When gaseous PI3 is calculated with PBE0-D3(BJ), the electric dipole moment is 0.01 D, the highest occupied molecular orbital (HOMO) energy is -7.34 eV, the calculated ΔE<sub>HOMO</sub>-LUMO is 4.47 eV, the ZPE correction to the electronic energy is 7.6 kJ/mol, the absolute entropy at 298 K (standard state) is 368 J/(mol K) and the harmonic IR peak position of the most intense band is 345 cm⁻¹. When gaseous HfCpF⁻ (doublet, anion of: (cyclopentadienyl)fluorohafnium) is calculated with ωB97X-D3(BJ), the shortest central atom–ligand distance d(Hf–C) is 2.489 Å, the maximum Hf–C distance (central atom to ligand) is 2.612 Å, the distance between Hf and F is 1.959 Å and the Cp(centroid)–Hf–F angle is 176 deg.